The (110) surface of RhAg3Zn4 in P4/mmm (6.5 Å film) was studied in GGA-PBEsol, where its E_vac − EF equals 4.63 eV.
A neutral Mo-site vacancy (V(Mo)) (8-fold site) in Nb5Mo4Cu in P4/mmm, no. 123 (40-atom cell) was studied in r2SCAN meta-GGA, where its mean radial shift ⟨Δr⟩ of the defect's first neighbours (negative if inward) equals -0.016 Å and its largest host-atom relaxation distance equals 0.032 Å.
CoNi3Pt4Se16 in P1, no. 1 was studied in SOGGA (remark: doubtful: it includes the strain energy of another functional's geometry), where its E_f equals -0.35 eV/atom.
Within SCAN+rVV10, the (001) surface of PoSe3 in Im-3m (11.7 Å film) is found to have a calculated Eg of 0.00 eV.
CsKO8Br2 in R-3m, no. 166 was studied in HSE06 hybrid DFT, where its volume equals 19.6 Å³ per atom.
Within HISS, Ti2HgBr4 in C2/m, no. 12 is found to have a calculated Eg of 0.69 eV.
Within Stillinger-Weber (force field), Cd2Zn3S4Se in I-4m2, no. 119 is found to have a bulk elastic modulus of 74 GPa.
A Ni-for-Mg substitution (Ni(Mg)) in magnesium peroxide (MgO2) in Pa-3, no. 205 (1 in 16) was studied in r2SCAN meta-GGA, where its a-axis length equals 4.829 Å, its average distance from the dopant site to its 6 nearest neighbors equals 2.054 Å and its lattice volume change on a per-atom basis equals -0.295 %.
Within HISS, CoCu2Al2 (110) in I4mm, no. 107 (6.3 Å film) (remark: doubtful) is found to have a spin polarization ratio near the Fermi energy of 17.64 %.
Within rVV10, an atomically thin sheet of SnGeSSe3 in P21/m, no. 11 (1 layer) is found to have an E_f of -0.13 eV/atom.
A neutral Rb-site vacancy (V(Rb)) in Rb2Te5 in C2/m, no. 12 (28-atom cell, Rb-rich) was studied in r2SCAN meta-GGA, where its energy of formation equals 2.90 eV.
A Si-for-Ge substitution (Si(Ge)) (9-fold site) in Sr2Au2Ge3 in P21/m, no. 11 (1 in 12) was studied in r2SCAN meta-GGA, where its a-axis length equals 4.630 Å, its b lattice parameter equals 7.125 Å, its c-axis lattice parameter equals 9.986 Å, its average distance from the dopant site to its 9 nearest neighbors equals 2.860 Å and its lattice volume change on a per-atom basis equals -0.581 %.
Within HSE06 hybrid DFT, a neutral O-site vacancy (V(O)) (2-fold site) in K2Hg2SO3Cl4 in P21/m, no. 11 (24-atom cell) is found to have a calculated largest Eg near the Fermi energy of 2.409 eV and a calculated gap between the highest occupied and lowest unoccupied levels of 2.409 eV.
Li2BrI in Cm, no. 8 was studied in DFT-LDA, where its conduction-band effective mass equals 0.36 mₑ.
Within GGA-PBEsol, MgCo4Ga3 in R-3m, no. 166 is found to have an a-axis length of 4.047 Å, a c-axis lattice parameter of 19.83 Å, a mass per unit volume of 8.309 g/cc, a mean nearest-neighbour (NN) spacing of 2.437 Å and a shortest nearest-neighbor distance of 2.402 Å.
Pb5SnSeS5 in Pm, no. 6 was studied in r2SCAN meta-GGA (remark: doubtful), where its conduction-band effective mass equals 0.23 mₑ.